First-principles data

compound	space group	case	method	DOS near E_F (about ±0.2 eV) [states/eV per atom]
GaHf2Ni4Zn(10-10) surface	P-3m1	10.5-Å-thick slab	HSE06	0.424